Calculated properties

When the (010) wolframite-type GaTaO₄ surface (P2/c, #13) is calculated with r²SCAN, the valence band maximum below the vacuum level is 7.64 eV. When the (010) alpha-Cu(NO₃)₂ surface is calculated with r2SCAN+U, the valence band maximum below the vacuum level is 7.85 eV. When the (30-1) surface of high-temperature YBO3 (C2/c) is calculated with r²SCAN, the valence band maximum below the vacuum level is 6.55 eV. When the (101) ScSF surface (P4₂/mmc, #131) is calculated with r²SCAN, the valence band maximum below the vacuum level is 6.81 eV. When the (0001) MgHfGe₃O₉ surface (R3̄, #148) is calculated with r²SCAN, the valence band maximum below the vacuum level is 5.95 eV. When the (010) surface of BiNbO4 (Pnna) is calculated with r²SCAN, the valence band maximum below the vacuum level is 5.57 eV. We ran r²SCAN on the (010) Rb₃AsSe₄ surface (Pnma, #62) and found that its valence band maximum below the vacuum level is 4.09 eV. When the (100) surface of Rb2Cu3O4 (C2/m) is calculated with r2SCAN+U, the valence band maximum below the vacuum level is 1.32 eV.